Computed values

cleavage of the SiHF-Si back bond (the Si-Si bond) by aqueous HF and H3O⁺ on an edge of a ten-atom Si cluster capped with H, representing a Si(100) face, 3 further explicit waters, etchant at 1 mol/L, its parts already together, associative path by ωB97M-V/SMD//B3LYP-D4 (remark: this method missed its lab check) => electronic energy of the reactant complex relative to the separated reactants -31.1 kJ/mol, electronic energy of the first transition state relative to the separated reactants (Si-F forms and H transfer) -23.5 kJ/mol, electronic energy of the intermediate relative to the separated reactants (adduct) -25.1 kJ/mol, electronic energy of the second transition state relative to the separated reactants (Si-Si breaks and 2 H transfers) 41.4 kJ/mol, electronic energy of the product complex relative to the separated reactants -126.3 kJ/mol
NbSi2 (P6222), Na migration by the vacancy mechanism, on Si's site, paired with a vacancy of Si, rich limits set by the pure elements or spontaneous vacancies, ignoring other compounds by optB86b-vdW on r²SCAN geometries (remark: the same calculation in r2SCAN missed its lab check; diffusion in real samples may be far faster) => activation energy of diffusion with equilibrium vacancies (Nb-rich) 2.36 eV, activation energy of diffusion with equilibrium vacancies (Si-rich) 3.16 eV
pristine Ru(0001), band of the skeletal bend at N bonded to two C and Ta (mixed with the Ta-N stretch of N bonded to two C and Ta; rock of CH3 bonded to N; one mode per cell) at the reacting site after the step Ta(NMe2)5 → Ta(NMe2)4* + NMe2*, 1.0 nm² cell by PBEsol (remark: such values missed their lab check in r2SCAN+rVV10; another conformer than in r2SCAN+rVV10; the product may have lower forms) => harmonic wavenumber 510 cm-1
unsaturated bond on a Si atom bonded to three O atoms, close to the interface of SiO2 on Si(001), 3.1 Å into the amorphous SiO2 from interface 1, total charge 0, reaction: Si-Cl + H2O → Si-OH + HCl by r²SCAN (remark: one path at one site in one model; the reactants have a lower arrangement; the products have a lower arrangement; not checked against measurements) => reaction energy (final less initial state) -0.61 eV